Formula, Space group, System, Theory, Remark, Result
MnNa₂KS₄, I4̄2m, -, r²SCAN + spin-orbit coupling, -, magnetic anisotropy constant -0.0016 MJ/m³; magnetic anisotropy energy -0.0020 meV per magnetic atom
tetragonal scheelite VBiO₄, -, vanadium-on-Bi antisite defect, DD-RSH-CAM, -, transition level above valence band (+2/+1) 0.18 eV
6-MnP₄, -, -, r²SCAN + spin-orbit coupling, "The undoped crystal's own electrons and holes change the coefficient by 10 μV/K or more up to 10¹⁸ per cm³ at 600 K and up to 10¹⁹ at 900 K, and the second set's often at heavier doping and lower temperature too. Those values hang on the gap, and on giving electrons and holes the same relaxation time. r2SCAN usually makes a gap too narrow", "undoped Seebeck coefficient (best conducting, 300 K) 236 μV/K; undoped Seebeck coefficient (second, 300 K) 482 μV/K; undoped Seebeck coefficient (second, 900 K) 16 μV/K"
YCo2Zn4, I4/mmm, -, r²SCAN + spin-orbit coupling, -, "orbital moments (spins along [110], Zn) -0.002 μB; orbital moments (spins along [1 −1 0], Zn) 0.000 μB"